Q: What does TM give for Zr3TiO8 (space group P-43m) (at 7.5 GPa)?
A: The hole effective mass m_h* harmonically averaged over directions is 2.259 mₑ.

Q: What does r2SCAN+D3(BJ) give for O6P4S (space group P2_1/c, no. 14) (under 1 GPa pressure)?
A: The hole effective mass m_h* harmonically averaged over directions is 0.852 mₑ.

Q: What does DFT-LDA give for C7H8Cl2O4 (space group C2, no. 5) (under 4 GPa pressure) (remark: doubtful)?
A: The hole effective mass m_h* harmonically averaged over directions is 8.751 mₑ.

Q: What does optB88-vdW give for anatase O2Ti (+1.12% shear, axes [001] and [100])?
A: The hole effective mass m_h* harmonically averaged over directions is 1.468 mₑ, the E_strain is 0.214 meV per atom and the τ is 0.526 GPa.
In experiments on unstrained O2Ti (anatase, I41/amd), the hole mass is 0.8 m_e (298 K).

Q: What does r²SCAN give for PbTiAs2O8 (space group C2/m) (+3% biaxial strain in the (010) plane) (remark: doubtful)?
A: The hole effective mass m_h* harmonically averaged over directions is 2.262 mₑ.

Task: estimate the GGA-PBEsol result for Pb7S2SeTe4 (space group R3m, no. 160).
Answer: hole effective mass m_h* harmonically averaged over directions 0.129 mₑ

Q: What does HSE12 give for ordered Zr0.75Ti0.25S2 (space group P-43m, no. 215) (remark: doubtful)?
A: The hole effective mass m_h* harmonically averaged over directions is 0.845 mₑ.

Q: What does mBJ give for pyrochlore Lu2O7Pt2 (under biaxial strain of -2.4% in the (111) plane)?
A: The hole effective mass m_h* harmonically averaged over directions is 1.804 mₑ.

Task: estimate the r²SCAN result for AsCdOY (space group P4/nmm, no. 129) (fixed YZnAsO cell) (remark: doubtful).
Answer: hole effective mass m_h* harmonically averaged over directions 0.341 mₑ

Task: estimate the HSE result for BaSnO3 (space group R-3) (at 10 GPa) (remark: doubtful).
Answer: hole effective mass m_h* harmonically averaged over directions 1.852 mₑ

Task: estimate the rVV10 result for AsGa3N2 (space group R32, no. 155).
Answer: hole effective mass m_h* harmonically averaged over directions 1.849 mₑ

Q: What does DFT-LDA give for C6H14O5 (space group C2, no. 5) (under 3 GPa pressure)?
A: The hole effective mass m_h* harmonically averaged over directions is 1.472 mₑ.

Q: What does vdW-DF2 give for AlGa2O6Sc (space group C2/m, no. 12) (fixed Lu2ScAlO6 cell)?
A: The hole effective mass m_h* harmonically averaged over directions is 0.856 mₑ.

Task: estimate the r²SCAN result for MoS4Sr (space group I4_1/amd, no. 141).
Answer: hole effective mass m_h* harmonically averaged over directions 2.084 mₑ

Task: estimate the GGA-PBEsol result for LaOS (space group Cmce, no. 64) (under biaxial strain of -2.4% in the (010) plane) (remark: doubtful).
Answer: hole effective mass m_h* harmonically averaged over directions 0.996 mₑ

Q: What does GGA-PBEsol give for AlO8Sc3Zn2 (space group R-3m, no. 166)?
A: The hole effective mass m_h* harmonically averaged over directions is 0.973 mₑ.